DFT results

Q: What does r2SCAN+rVV10 give for amorphous Si85Na15 oxide (remark: a learned potential made the glass)?
A: The density is 2.250 g cm⁻³, the Young's modulus (Y) is 61.4 GPa, the average cation coordination is 4.12, the mean bond length is 1.758 Å and the energy of formation ΔEf is -2.91 eV atom⁻¹.

Task: estimate the r2SCAN+rVV10 result for amorphous Si0.84Sr0.16O0.36N0.98 (remark: a learned potential made the glass).
Answer: density 3.144 g cm⁻³, Young's modulus (Y) 145 GPa, average cation coordination 4.43, mean bond length 1.957 Å and energy of formation ΔEf -1.61 eV atom⁻¹

Q: What does r2SCAN+rVV10 give for amorphous Si0.75B0.25O1.39N0.33 (remark: a learned potential made the glass)?
A: The density is 2.261 g cm⁻³, the Young's modulus (Y) is 80.0 GPa, the average cation coordination is 3.72, the mean bond length is 1.599 Å and the energy of formation ΔEf is -2.45 eV atom⁻¹.

Q: What does r2SCAN+rVV10 give for amorphous Al64Sr22Hf7Si7 oxide (remark: a learned potential made the glass)?
A: The density is 3.864 g cm⁻³, the Young's modulus (Y) is 99.3 GPa, the average cation coordination is 5.04, the mean bond length is 2.065 Å and the energy of formation ΔEf is -3.29 eV atom⁻¹.

Task: estimate the r2SCAN+rVV10 result for amorphous In2O3-SiO2-MgO (28.8 mol% SiO2 and 27.3 mol% MgO, balance In2O3) (remark: a learned potential made the glass).
Answer: density 5.419 g cm⁻³, Young's modulus (Y) 98.9 GPa, average cation coordination 5.13, mean bond length 2.049 Å and energy of formation ΔEf -2.24 eV atom⁻¹

Task: estimate the r2SCAN+rVV10 result for amorphous Se43As30Sb27 (remark: a learned potential made the glass).
Answer: density 5.069 g cm⁻³, Young's modulus (Y) 19.3 GPa, mean coordination number ⟨r⟩ 2.64, mean bond length 2.584 Å and energy of formation ΔEf -0.0587 eV atom⁻¹

Q: What does r2SCAN with HSE06's shift give for amorphous Si54N31H15 at 2.402 g/cm³ (remark: a learned potential made the glass; this method failed a lab check: refractive index)?
A: The refractive index at a wavelength of 633 nm is 2.811.

Q: What does r2SCAN with HSE06's shift give for amorphous B2O3-doped SiO2 (9.9 mol% B2O3) (remark: a learned potential made the glass)?
A: The theoretical Tauc gap is 8.46 eV and the refractive index at a wavelength of 633 nm is 1.467.

Q: What does r²SCAN give for amorphous HfO2-Al2O3-SiO2 (37.1 mol% SiO2 and 19.8 mol% Al2O3, balance HfO2) (remark: a learned potential made the glass)?
A: The static relative permittivity is 9.60.

Task: estimate the r2SCAN with HSE06's shift result for amorphous Zn0.53Sn0.47O1.47 (remark: a learned potential made the glass).
Answer: refractive index at a wavelength of 633 nm 2.074

Q: What does r2SCAN+rVV10 give for amorphous As39S33Sb28 (remark: a learned potential made the glass)?
A: The density is 4.494 g cm⁻³, the Young's modulus (Y) is 24.2 GPa, the mean coordination number ⟨r⟩ is 2.71, the mean bond length is 2.523 Å and the energy of formation ΔEf is -0.0262 eV atom⁻¹.

Task: estimate the a learned potential result for amorphous Se40As33Ge27.
Answer: density 4.477 g cm⁻³, number density 35.51 atoms/nm³ and average coordination 2.89

Q: What does r2SCAN with HSE06's shift give for amorphous Si42Ti35Ta23 oxide (remark: a learned potential made the glass)?
A: The theoretical Tauc gap is 4.56 eV and the refractive index at a wavelength of 633 nm is 1.881.

Q: What does r2SCAN with HSE06's shift give for amorphous TiO2-Ta2O5-SiO2-BaO (25 mol% Ta2O5, 13.7 mol% SiO2 and 8.8 mol% BaO, balance TiO2) (remark: a learned potential made the glass)?
A: The theoretical Tauc gap is 4.31 eV and the refractive index at a wavelength of 633 nm is 2.109.

Task: estimate the r2SCAN with HSE06's shift result for amorphous As10Ge9In8Te73 (remark: a learned potential made the glass).
Answer: refractive index at a wavelength of 1550 nm 4.212

Task: estimate the r²SCAN result for amorphous Sn0.64Zn0.36O1.64 (remark: a learned potential made the glass).
Answer: static relative permittivity 14.3

Q: What does r²SCAN give for amorphous Fe57Ta18P15Si10 (remark: a learned potential made the glass)?
A: The density is 9.293 g cm⁻³, the mean coordination number ⟨r⟩ is 12.0, the mean bond length is 2.630 Å and the energy of formation ΔEf is -0.167 eV atom⁻¹.

Q: What does r2SCAN with HSE06's shift give for amorphous Si0.77Al0.23O0.74N0.77 (remark: a learned potential made the glass)?
A: The theoretical Tauc gap is 5.05 eV and the refractive index at a wavelength of 633 nm is 1.820.

Q: What does r2SCAN+rVV10 give for amorphous Si75Mg25 oxide (remark: a learned potential made the glass)?
A: The density is 2.466 g cm⁻³, the Young's modulus (Y) is 78.8 GPa, the average cation coordination is 4.15, the mean bond length is 1.734 Å and the energy of formation ΔEf is -2.95 eV atom⁻¹.

Task: estimate the r2SCAN+rVV10 result for amorphous Te40Sb39Ge21 (remark: a learned potential made the glass).
Answer: density 5.790 g cm⁻³, Young's modulus (Y) 26.8 GPa, mean coordination number ⟨r⟩ 2.93, mean bond length 2.797 Å and energy of formation ΔEf 0.0706 eV atom⁻¹

Task: estimate the r2SCAN with HSE06's shift result for amorphous S60Ge29Sb11 (remark: a learned potential made the glass).
Answer: refractive index at a wavelength of 1550 nm 2.456

Task: estimate the r2SCAN+rVV10 result for amorphous Zn0.63In0.37O1.185 (remark: a learned potential made the glass).
Answer: density 6.089 g cm⁻³, Young's modulus (Y) 97.6 GPa, average cation coordination 4.58, mean bond length 2.054 Å and energy of formation ΔEf -1.62 eV atom⁻¹

Q: What does r²SCAN give for amorphous S55Ge30Te15 (remark: a learned potential made the glass)?
A: The static relative permittivity is 7.58.

Q: What does r2SCAN with HSE06's shift give for amorphous S53Ge47 (remark: a learned potential made the glass; this method failed a lab check: Tauc gap, between like materials)?
A: The theoretical Tauc gap is 1.13 eV.

Q: What does r²SCAN give for amorphous SiO2-MgO (35 mol% MgO, balance SiO2) (remark: a learned potential made the glass)?
A: The static relative permittivity is 5.98.

Q: What does r2SCAN+rVV10 give for amorphous In2O3-SnO2-MgO (33.3 mol% In2O3 and 28 mol% MgO, balance SnO2) (remark: a learned potential made the glass)?
A: The density is 6.224 g cm⁻³, the Young's modulus (Y) is 114 GPa, the average cation coordination is 5.52, the mean bond length is 2.108 Å and the energy of formation ΔEf is -1.96 eV atom⁻¹.

Q: What does r2SCAN with HSE06's shift give for amorphous HfO2-SiO2-Ta2O5 (23.4 mol% SiO2 and 6.4 mol% Ta2O5, balance HfO2) (remark: a learned potential made the glass)?
A: The theoretical Tauc gap is 5.31 eV and the refractive index at a wavelength of 633 nm is 1.967.

Q: What does r2SCAN+rVV10 give for amorphous Hf57Sr43 oxide (remark: a learned potential made the glass)?
A: The density is 7.114 g cm⁻³, the Young's modulus (Y) is 96.9 GPa, the average cation coordination is 6.23, the mean bond length is 2.305 Å and the energy of formation ΔEf is -3.56 eV atom⁻¹.

Q: What does r2SCAN with HSE06's shift give for amorphous SnO2-SiO2-WO3 (17 mol% SiO2 and 11 mol% WO3, balance SnO2) (remark: a learned potential made the glass)?
A: The theoretical Tauc gap is 3.17 eV and the refractive index at a wavelength of 633 nm is 1.964.

Q: What does r²SCAN give for amorphous Se67In20Ge13 (remark: a learned potential made the glass)?
A: The static relative permittivity is 14.4.

Q: What does r2SCAN+rVV10 give for amorphous Ta2O5-TiO2 (41.8 mol% Ta2O5, balance TiO2) (remark: a learned potential made the glass)?
A: The density is 6.444 g cm⁻³, the Young's modulus (Y) is 104 GPa, the average cation coordination is 5.72, the mean bond length is 1.957 Å and the energy of formation ΔEf is -3.12 eV atom⁻¹.

Q: What does r2SCAN with HSE06's shift give for amorphous In2O3-SnO2-MgO (36.4 mol% MgO and 21.2 mol% In2O3, balance SnO2) (remark: a learned potential made the glass)?
A: The refractive index at a wavelength of 633 nm is 1.996.